Computed values

[GLLB-SC] triclinic PdPtSe2S2 (space group P-1, no. 2), nanosheet, 1L nanosheet: calculated bandgap = 2.01 eV
[HSE06@PBE] rhombohedral Au3AsS3 (space group R3c, no. 161): calculated bandgap = 1.98 eV
[GGA-PBEsol] L12 AuPd3 (space group Pm-3m), (111) surface, 9.1 Å film: calculated bandgap = 0.00 eV
[GGA-PBEsol] monoclinic strontium hafnium niobium oxide (Sr2HfNbO6) (space group P21/c, no. 14): calculated bandgap = 0.00 eV